Computed values

## chromium dinitride (space group #194)
r2SCAN meta-GGA results
volume: 7.8 Å³ per atom

## LiMg6InTe8 (space group Imm2), (100) surface
r²SCAN+rVV10 results
surface energy: 0.45 J/m²

## Sn6SiO8 (space group P63mc)
r²SCAN, without spin-orbit coupling, over all directions results
mean electron mass: 0.48 electron masses

## NiBi<sub>2</sub>O<sub>4</sub> (space group #130)
r²SCAN+U results
net moment: 0.00 μB per atom

## Zr<sub>2</sub>N (space group #141)
DFT (PBEsol) results
shear modulus: 92 GPa
Young's modulus: 233 GPa

## AlBiO<sub>3</sub> (space group #36)
r2SCAN meta-GGA results
net moment: 0.00 μB per atom

## Fe2SiO4 (space group Pnma)
r²SCAN+U results
density: 4.37 g/cm³
energy above competing phases: -21 meV/atom
experimental value: density 4.32 g/cm³ (fayalite)

## ScY<sub>7</sub>O<sub>12</sub>(011) surface (space group #15)
r2SCAN meta-GGA results
surface energy: 1.07 J/m²